First-principles data

formula  case  theory  remark  IR intensity per cell with the field normal to the surface [km/mol]
amorphous SiO2 with 4.1 OH per nm²  band of the symmetric C-H stretch of CH3 bonded to O (3 modes per cell) at the reacting site before the step O-H* + O-Hf(OMe)3* → (O)2Hf(OMe)2* + MeOH (earlier: Hf(OMe)4 monomer binds at O-H and loses OMe as MeOH), 1.5 nm² cell  r2SCAN+rVV10  not checked against measurements; one small patch, and a learned potential made the glass  120